Simulation summary

Formula	Space group	System	Method	Remark	Result
ZrVSb	No. 139	-	r2SCAN meta-GGA	-	lowest optical phonon at the zone centre (negative if imaginary) 93.96 cm⁻¹
CaPtSiGe₂	No. 107	+1.2% biaxial strain in the (110) plane	GGA-PBEsol	-	lowest optical phonon at the zone centre (negative if imaginary) 99.56 cm⁻¹
kotulskite (palladium monotelluride)	No. 194	-	HISS	-	lowest optical phonon at the zone centre (negative if imaginary) 77.12 cm⁻¹
titanium nitride bromide	No. 166	-2% uniaxial strain along [11-20]	optB88-vdW	-	lowest optical phonon at the zone centre (negative if imaginary) 79.99 cm⁻¹
CaHgCl₂	No. 166	-	r2SCAN meta-GGA	-	lowest optical phonon at the zone centre (negative if imaginary) 17.00 cm⁻¹; mean electronic relative permittivity 3.106; long-wavelength refractive index (mean over directions) 1.762; birefringence (extraordinary less ordinary index) -0.130
B₅AlN₄As₂	No. 156	-	r2SCAN meta-GGA	-	lowest optical phonon at the zone centre (negative if imaginary) 74.75 cm⁻¹
RuB2	Pmmn	+0.5% biaxial strain in the (100) plane	HSE06 hybrid DFT	-	lowest optical phonon at the zone centre (negative if imaginary) 151.2 cm⁻¹
HfSnO4	Cmmm	-	PET-OMAD-S (machine-learned potential)	-	lowest optical phonon at the zone centre (negative if imaginary) 46.67 cm⁻¹
GaAl₄As₃Sb₂	No. 160	-	r2SCAN meta-GGA	-	lowest optical phonon at the zone centre (negative if imaginary) 40.96 cm⁻¹
VRuCoSi₃	No. 160	at 12 GPa	SevenNet-l3i5 (machine-learned potential)	-	lowest optical phonon at the zone centre (negative if imaginary) 70.40 cm⁻¹
GaPOS₃	No. 1	-	GGA-PBEsol	-	lowest optical phonon at the zone centre (negative if imaginary) 88.46 cm⁻¹; mean electronic relative permittivity 4.961; long-wavelength refractive index (mean over directions) 2.227
In₃AlP₃Sb	No. 25	+1% biaxial strain in the (100) plane	PET-OMat-S+D3(BJ) (machine-learned potential)	-	lowest optical phonon at the zone centre (negative if imaginary) 58.33 cm⁻¹
In6P3NSb2	P3m1	-	PET-OMat-S (machine-learned potential)	-	lowest optical phonon at the zone centre (negative if imaginary) 24.10 cm⁻¹
In₄GaAsSb₄	No. 44	-	PET-OMat-S (machine-learned potential)	-	lowest optical phonon at the zone centre (negative if imaginary) 32.59 cm⁻¹
RbKZnSn	No. 11	+3.6% biaxial strain in the (001) plane	CHGNet 0.3.0+D3(BJ) (machine-learned potential)	doubtful: it relaxed to a cell whose proportions differ from the given one's by over 8%	lowest optical phonon at the zone centre (negative if imaginary) -57.13 cm⁻¹
LaCoZnGa2	I-4m2	-	HSEsol	-	lowest optical phonon at the zone centre (negative if imaginary) 89.31 cm⁻¹